formula, space group, case, functional, remark, result
(001)-oriented monoclinic HfO2 after surface hydroxylation (7.6 × 10¹⁴ OH/cm² in bridging sites), -, "Cl atom (bonded to Hf; one of 2 alike) of intact adsorbed HfCl4, adsorbate coverage of 0.95 per nm²", PBEsol ΔSCF on r²SCAN+rVV10 geometries, "its lab check passed, but had no case like this; partly dissociated, with a bond stretched by over 18%", BE(Cl 2p3/2) relative to E_vac of the surface prior to adsorption (single-line experimental calibration) 203.04 eV
rutile tin dioxide, -, "Ga_Sn-In_Sn, Q = -1, S = 1/2, point group ~Cs", DD-PBE0 on HSE06 geometries, -, net spin magnetization summed over all Ga sites -0.01 electrons; net spin magnetization summed over all In sites 0.00 electrons; net spin magnetization summed over all O sites 1.02 electrons; net spin magnetization summed over all Sn sites -0.01 electrons
the transition state of the gas-phase silylation Nb(CH3)3Cl2 + Si2H6 → Nb(SiH3)(CH3)2Cl2 + SiH3CH3, -, singlet path, ωB97X-D3(BJ), -, absolute frequency of the imaginary mode 274 1/cm; length of the additional Nb-Si bond between the two reactants 2.60 Å; bond order (Mayer) of the additional Nb···Si bonding interaction between the reactants 0.53; length of the additional Nb-H bond between the two reactants 1.87 Å; bond order (Mayer) of the additional Nb···H bonding interaction between the reactants 0.38; Hirshfeld partial charge summed over the first reactant's atoms -0.11 e
amorphous indium gallium zinc oxide with an atomic ratio of In:Ga:Zn = 3:2:1, -, "O atom (bonded to 1 In and 2 Ga; to 2 In and 2 Ga without the defect; 2.29 Å from the defect) at an O vacancy (charge 0; the missing O was bonded to 1 In and 2 Ga; nearest metals Ga at 1.5 Å, In at 1.9 Å, Ga at 2.2 Å, Ga at 3.4 Å and Ga at 3.5 Å)", DFT-r2SCAN, such values missed their lab check; a learned potential made the glass, nuclear quadrupole coupling constant C_Q of ¹⁷O 5.57 MHz; η (EFG) 0.16
"Li-substituted CdTe (F-43m, 6.25% Li occupancy on the Cd site, 9.0×10²⁰ cm⁻³)", -, "neutral dopants in a periodic supercell, lattice constants fixed at the undoped r2SCAN+rVV10 values, without SOC", DFT-r2SCAN, the same calculation in HSE06 missed its lab check, optical band gap widening of the undoped host with the same number of holes in the rigid-band model 0.386 eV; rigid-band optical mass of the undoped host at the same hole density 0.637 m₀; unscreened plasma energy of the undoped host in the rigid-band approximation at the same hole concentration 1.40 eV
amorphous Ga2O3, -, "Ga atom (with a share of the trapped electrons; neighbours O at 1.80, 1.83, 1.85 and 1.88 Å; nearest metal Ga at 2.90 Å; 2.29 Å from the defect) at an O vacancy (charge 0; the missing O was bonded to 4 Ga; nearest metals Ga at 2.0 Å, Ga at 2.1 Å, Ga at 2.3 Å, Ga at 2.3 Å and Ga at 3.1 Å)", LAK on r²SCAN geometries, such values missed their lab check; a learned potential made the glass, ⁷¹Ga quadrupolar coupling constant C_Q 14.4 MHz; η (EFG) 0.76
"SnSSe (Se/Sn/S, bottom to top) atop monolayer ZrSe2, AbC AcB stacking", -, "stacking written from the bottom layer up, anion sites capitalized, lattice mismatch fully accommodated by strain", rev-vdW-DF2, not checked against measurements, Ev vs. top-surface vacuum level -6.006 eV; conduction band edge with respect to the vacuum level above the slab -5.661 eV
gallium nitride (GaN), #186, "(10-10) cleavage through a layer of interstitial H, B4 structure, planar density of hydrogen atoms 12.09/nm², equivalent to 2 in each primitive cell of the plane, zero net cell charge, atomic layers 1.84 Å apart at the cleavage plane, each half ending in Ga and N", HSE06 on r²SCAN geometries, "not checked against measurements; the guests shear the closed cell, which makes the changes in the works too low; the guests' form in the crystal is probably only metastable", energy per unit cross-sectional area to cleave into two relaxed surfaces -0.381 J/m2
AbA/BcB/AbA/CaC/AbA-stacked 5-layer WS2, -, "sites labeled bottom to top, uppercase for anions and lowercase for cations", rev-vdW-DF2, not checked against measurements; this method probably binds layers somewhat too strongly, binding energy per interface between layers 22.54 meV/Å^2
gaseous Ga(allyl)Me2, -, name: (allyl)dimethylgallium, G0W0@ωB97X-D3(BJ)//ωB97X-D3(BJ), not checked against measurements, "EB of occupied level 2 (numbered from the HOMO, degenerate levels grouped) 9.8 eV; EB of occupied level 3 (numbered from the HOMO, degenerate levels grouped) 10.8 eV; EB of occupied level 4 (numbered from the HOMO, degenerate levels grouped) 12.6 eV; EB of occupied level 5 (numbered from the HOMO, degenerate levels grouped) 13.1 eV; EB of occupied level 6 (numbered from the HOMO, degenerate levels grouped) 13.7 eV; EB of occupied level 7 (numbered from the HOMO, degenerate levels grouped) 14.0 eV"
a-Ga-Zn-O (cation ratio Ga:Zn = 1:5), -, "O atom (bonded to 4 Zn; 3.35 Å from the defect) at an O vacancy with one H 2.1 Å away (charge -1; as H on metal; the missing O was bonded to 1 Ga and 2 Zn; the metals nearest to the vacant site are Ga at 1.4 Å, Zn at 1.7 Å, Zn at 1.7 Å, Zn at 2.9 Å and Ga at 3.2 Å)", DFT-r2SCAN, "not checked against measurements; a learned potential made the glass; metals trap two of the electrons, and in HSE06 such forms are almost never as stable as charge +1; without the cell's charged background, about 0.2 eV higher per unit of positive charge; with the core hole its sign may differ", initial-state oxygen 1s core-electron binding energy minus its mean value in the film without defects -0.65 eV; initial-state O 1s core-level binding energy shift relative to the same atom in the defect-free structure -0.08 eV
step HCOOH* → CHOH* + O* on hfac-precovered Ir(111) (1.9 hfac/nm²), -, "1.61 nm² cell, hfac: hexafluoroacetylacetonate", harmonic transition-state theory on RPBE//rev-vdW-DF2, -, "log10 of the site-normalized backward rate constant in s⁻¹ at unit coverages, 300 °C 6.9"